Measurements on CdAs2 (I4122) find a formation enthalpy of -4.2 kcal/mol (298 K). Within HSE06 hybrid DFT, CdAs2 (cadmium diarsenide) [P4_32_12] is found to have a ΔHf of -0.2 eV atom⁻¹.

Ge3Se3SnTe [Pm] was studied in r²SCAN+rVV10, where its ΔHf equals -0.2 eV atom⁻¹.

BaBiHHg [P4/nmm] was studied in PET-MAD-S 1.6 (machine-learned potential), where its ΔHf equals -0.5 eV atom⁻¹.

Within r²SCAN+D4, CsK2P2RbZn [R3m] (remark: doubtful: it includes the strain energy of another functional's geometry) is found to have a ΔHf of -0.5 eV atom⁻¹.

Within vdW-DF-cx, As2BaLi4 [R-3m] (remark: doubtful: it includes the strain energy of another functional's geometry) is found to have a ΔHf of -0.9 eV atom⁻¹.

Within PET-OMat-S (machine-learned potential), Ge3Hg4Si [R3m] is found to have a ΔHf of 0.3 eV atom⁻¹.

CSi6Sn [Pm] was studied in r2SCAN meta-GGA, where its ΔHf equals 0.3 eV atom⁻¹.

CHf2Ti2 [P-3m1] was studied in LAK, where its ΔHf equals -0.4 eV atom⁻¹.

Within SOGGA, LuTaO4 (lutetium tantalate) [Cmc2_1] (remark: doubtful: it includes the strain energy of another functional's geometry) is found to have a ΔHf of -3.1 eV atom⁻¹.

As measured, AlAs (F-43m) has a formation enthalpy of -116.3 kJ/mol (298.15 K). Within PET-MAD-S 1.6 (machine-learned potential), zinc-blende aluminum arsenide is found to have a ΔHf of -0.6 eV atom⁻¹.

Within DFT (PBEsol), Ag2Cl6InK [R-3] is found to have a ΔHf of -1.1 eV atom⁻¹.

C2MoSiW2 [Amm2] was studied in MACE-MPA-0 (machine-learned potential), where its ΔHf equals 0.0 eV atom⁻¹.